[PBEsol on HSE06 geometries] monoclinic HfO2 [P21/c], Lu on Hf's site next to Sn on Hf's site, charge 0, spin 1/2, about C1 symmetry, nucleus: Hf with 7 O at 2.03 to 2.21 Å, 2.21 Å from the atom with the most spin (remark: the isotropic part lacks core polarization): ¹⁷⁷Hf Fermi contact hyperfine interaction = -8.46 MHz, dipolar ¹⁷⁷Hf hyperfine coupling constant T (A∥ = a_iso + 2T) = -0.36 MHz